[HSE06] ZnSe(110) on top of CdSnP2(110) (remark: not checked against measurements): valence offset (film less substrate) = -0.53 eV, conduction offset (film less substrate) = 0.61 eV
[r2SCAN+rVV10] Fm-3m Rb2Se(110) on Pna21 BiInO3(100): work of separation = 0.81 J/m², shortest distance across = 2.67 Å, interface dipole = -2.31 eV
[r2SCAN+rVV10] Pd-terminated delafossite-structured PdCoO2(0001) covered by Ta(110): spacing = 2.16 Å
[r2SCAN+rVV10] Ge(100)/SnF3(100) junction: work of separation = 0.49 J/m², shortest distance across = 1.98 Å, interface dipole = -0.52 eV
[r2SCAN with HSE06 band edges] Cu/Ga2AsP(110) stack (remark: this method failed a lab check: a barrier's change between two contacts on one III–V crystal; this method failed a lab check: a barrier's change between two nitrides or other such compounds on Si or Ge): electron barrier = 1.00 eV, hole barrier = 0.81 eV
[r2SCAN+rVV10] fluorite-structured CaF2(111) covered by Al3Sc(111) (remark: this method failed a lab check: a work of adhesion's change between two substrates): work of separation = 0.45 J/m², work of adhesion (at most twice the metal's surface energy) = 0.45 J/m², contact angle = 135 degrees
[r2SCAN+rVV10] V2AlC(10-10)/ScPdSb(110) junction: shortest distance across = 2.40 Å, interface dipole = 0.31 eV
[r2SCAN+rVV10] Fm-3m InTe(111) on P-3m1 SnSe2(0001): shortest distance across = 2.59 Å, interface dipole = -1.20 eV
[r2SCAN+rVV10 with HSE06 band edges] film of Ti2C(110) on TiS3(001) (remark: this method failed a lab check: a barrier's change between two metals on one substrate): electron barrier = -0.02 eV, hole barrier = 1.11 eV
[r2SCAN+rVV10] δ-NbN(100)/CuTe(001) junction: work of separation = 1.11 J/m², shortest distance across = 2.99 Å, contact potential = -1.63 eV
[r2SCAN+rVV10] CuAl2-structured Mo2B(101) covered by Al3Sc(111) (remark: this method failed its lab check): work of separation = 3.75 J/m², work of adhesion (at most twice the metal's surface energy) = 3.00 J/m², contact angle = 0 degrees
[r2SCAN+rVV10] orthorhombic SrZrO3(010)/Fe(100) junction (remark: it rests on a soft mode; an idealized interface; this method failed its lab check): inverse interface capacitance with relaxed ions = -1.1 m²/F, added equivalent oxide thickness with relaxed ions = -0.4 Å
[r2SCAN+rVV10] CuAl(001)/SnO(001) junction (remark: this method failed a lab check: work of separation): work of separation = 1.03 J/m²
[r2SCAN+rVV10 with HSE06 band edges] cubic ZrO2(110) on top of Cr2O3(01-12): valence offset (film less substrate) = -0.45 eV, conduction offset (film less substrate) = 0.00 eV
[r2SCAN+rVV10 with dielectric-dependent hybrid r2SCAN band edges] AlP(110) on top of CuAlS2(110), coincidence cell 3 (remark: this method missed its lab check): valence offset (film less substrate) = 0.27 eV, conduction offset (film less substrate) = -0.61 eV
[r2SCAN+rVV10] NiSb2(010)/WS2(0001) junction (remark: this method failed a lab check: work of separation): work of separation = 0.32 J/m²